Simulation summary

Formula & Space group & Functional & Result \\
\hline
monoclinic intermetallic Sr2Ca3Au4 & P21/c & r2SCAN & electrons per atom (filled shells, Au 5d) 9.9; band centre from the Fermi level (filled shells, Au 5d) -4.81 eV \\
Zr6RhSn2 & P-62m & r2SCAN & electrons per atom (filled shells, Zr 4d) 3.0; band centre from the Fermi level (filled shells, Zr 4d) -1.56 eV; electrons per atom (filled shells, Rh 4d) 8.2; band centre from the Fermi level (filled shells, Rh 4d) -3.25 eV; electrons per atom (filled shells, Sn 5s) 1.3; band centre from the Fermi level (filled shells, Sn 5s) -7.84 eV \\
Ta7Nb5 & Immm & r2SCAN & electrons per atom (filled shells, Ta 5d) 4.0; band centre from the Fermi level (filled shells, Ta 5d) -1.65 eV; electrons per atom (filled shells, Nb 4d) 4.3; band centre from the Fermi level (filled shells, Nb 4d) -1.69 eV \\
Sc8P3NSe4 & R-3m & r2SCAN & electrons per atom (filled shells, Sc 3d) 1.8; band centre from the Fermi level (filled shells, Sc 3d) -3.18 eV; electrons per atom (filled shells, P 3p) 4.1; band centre from the Fermi level (filled shells, P 3p) -3.59 eV; electrons per atom (filled shells, N 2p) 4.3; band centre from the Fermi level (filled shells, N 2p) -3.97 eV \\
Li2ZrS3 & C2/m & r2SCAN & electrons per atom (filled shells, Zr 4d) 2.6; electrons per atom (filled shells, S 3p) 4.9; band centre from the valence band top (filled shells, S 3p) -2.03 eV \\
Gd2Cu2O2TeSe & P4mm & r2SCAN & electrons per atom (filled shells, Se 4p) 4.9; band centre from the valence band top (filled shells, Se 4p) -4.01 eV \\
rhombohedral magnesium rhodium germanide (Mg2Rh3Ge2) & R3m & r2SCAN & electrons per atom (filled shells, Rh 4d) 8.6; band centre from the Fermi level (filled shells, Rh 4d) -2.54 eV; electrons per atom (filled shells, Ge 4s) 1.5; band centre from the Fermi level (filled shells, Ge 4s) -9.23 eV; electrons per atom (filled shells, Ge 4p) 3.1; band centre from the Fermi level (filled shells, Ge 4p) -3.68 eV \\
tetragonal intermetallic CrNiRh6 & P4/mmm & r2SCAN & electrons per atom (filled shells, Cr 3d) 4.9; band centre from the Fermi level (filled shells, Cr 3d) -2.39 eV; electrons per atom (filled shells, Ni 3d) 8.7; band centre from the Fermi level (filled shells, Ni 3d) -2.18 eV; electrons per atom (filled shells, Rh 4d) 8.2; band centre from the Fermi level (filled shells, Rh 4d) -3.09 eV \\